Simulation summary

- beta-silicon carbide, Rh at the Si position (Rh_{Si}), with the pure elements as reservoirs: hybrid DFT (HSE06) (remark: a lower state may be missing; a hybrid suits this metal reservoir poorly; not checked against measurements) defect formation energy with EF halfway between the VBM and CBM 3.72 eV, preferred defect charge q with the electron chemical potential at mid-gap 1 e, defect formation energy at the valence band maximum (q = +1) 2.60 eV, defect formation energy at the valence band maximum (q = 0) 4.29 eV, defect formation energy at the valence band maximum (q = -1) 6.47 eV
- bixbyite In2O3 (Ia-3), Ir on In's site, on the 8a site with 6 O neighbours at a mean 2.18 Å, with the pure elements as reservoirs: rev-vdW-DF2 with HSE06 band edges (remark: a lower state may be missing; not checked against measurements) defect formation energy with EF halfway between the VBM and CBM 1.64 eV, preferred defect charge q with the electron chemical potential at mid-gap 2 e
- cuprite cuprous oxide, Li at an interstitial site (Li_{i}), with the pure elements as reservoirs: hybrid DFT (HSE06) (remark: a lower state may be missing; not checked against measurements) defect formation energy with EF halfway between the VBM and CBM 0.08 eV, preferred defect charge q with the electron chemical potential at mid-gap 1 e, defect formation energy at the valence band maximum (q = +1) -0.94 eV, defect formation energy at the valence band maximum (q = 0) 0.72 eV
- zinc blende aluminum arsenide (F-43m), Ge at the As position (Ge_{As}), with the pure elements as reservoirs: r2SCAN with HSE06 band edges (remark: not checked against measurements) defect formation energy with EF halfway between the VBM and CBM 1.82 eV, preferred defect charge q with the electron chemical potential at mid-gap -1 e
- rutile titanium dioxide (P42/mnm), Au at the Ti position (Au_{Ti}), with the pure elements as reservoirs: hybrid DFT (HSE06) (remark: a hybrid suits this metal reservoir poorly; not checked against measurements) defect formation energy with EF halfway between the VBM and CBM 11.27 eV, preferred defect charge q with the electron chemical potential at mid-gap -1 e, defect formation energy at the valence band maximum (q = +1) 9.73 eV, defect formation energy at the valence band maximum (q = -1) 12.97 eV, defect formation energy at the valence band maximum (q = -2) 15.28 eV, defect formation energy at the valence band maximum (q = -3) 17.84 eV
- monoclinic zirconia, Ni at the Zr position (Ni_{Zr}), with the pure elements as reservoirs: r2SCAN with HSE06 band edges (remark: not checked against measurements) defect formation energy with EF halfway between the VBM and CBM 8.79 eV, preferred defect charge q with the electron chemical potential at mid-gap -2 e
- GaAl7N8 (Cm), Ni on Ga's site, an ordered alloy, with the pure elements as reservoirs: rev-vdW-DF2 with HSE06 band edges (remark: not checked against measurements) defect formation energy with EF halfway between the VBM and CBM 3.28 eV, preferred defect charge q with the electron chemical potential at mid-gap 0.00 e
- zinc blende aluminum phosphide (F-43m), F at an interstitial site (F_{i}), with the pure elements as reservoirs: hybrid DFT (HSE06) (remark: a lower state may be missing; not checked against measurements) defect formation energy with EF halfway between the VBM and CBM -2.31 eV, preferred defect charge q with the electron chemical potential at mid-gap -1 e, defect formation energy at the valence band maximum (q = +1) -2.60 eV, defect formation energy at the valence band maximum (q = -1) -1.17 eV
- cubic BAs (F-43m), Sb on As's site, with the pure elements as reservoirs: hybrid DFT (HSE06) (remark: not checked against measurements) defect formation energy with EF halfway between the VBM and CBM 1.24 eV, preferred defect charge q with the electron chemical potential at mid-gap 0.00 e, defect formation energy at the valence band maximum (q = 0) 1.24 eV
- tetragonal PbTiO3 (P4mm), Mg on Ti's site, with the pure elements as reservoirs: r2SCAN with HSE06 band edges (remark: not checked against measurements) defect formation energy with EF halfway between the VBM and CBM 2.88 eV, preferred defect charge q with the electron chemical potential at mid-gap -2 e
- α-gallium oxide, Gd at the Ga position (Gd_{Ga}), with the pure elements as reservoirs: r2SCAN with HSE06 band edges (remark: the guest's 4f shell is frozen; not checked against measurements) defect formation energy with EF halfway between the VBM and CBM -2.56 eV, preferred defect charge q with the electron chemical potential at mid-gap 0.00 e
- rutile tin dioxide (P42/mnm), Mg at an interstitial site (Mg_{i}), with the pure elements as reservoirs: hybrid DFT (HSE06) (remark: a lower state may be missing; not checked against measurements) defect formation energy with EF halfway between the VBM and CBM -3.64 eV, preferred defect charge q with the electron chemical potential at mid-gap 2 e, defect formation energy at the valence band maximum (q = +2) -6.51 eV